First-principles data

Compound, System, Functional, Remark, Arrhenius-form activation energy for release of the gaseous product from the surface at 250 °C [eV], Base-10 logarithm of the product desorption rate constant in s⁻¹ at 250 °C
non-crystalline SiO2 with 4.1 surface OH groups per square nanometer, "reaction O-H* + RuCp2 → O-Ru(C5H5)* + CpH (RuCp2 = bis(cyclopentadienyl)ruthenium) at a full inhibitor layer of bis(dimethylamino)dimethylsilane (bound by SiMe2(NMe2)2 + H* → SiC4H12N* + C2H7N; 2.1 per nm²), 1.45 nm² cell, gas at 10 Pa", transition-state theory on optB88-vdW//r²SCAN+rVV10, not checked against measurements; one patch of a glass that a learned potential made; the separated products may be too high; the slab has a lower form; with estimated vibrations, 1.13, 7.1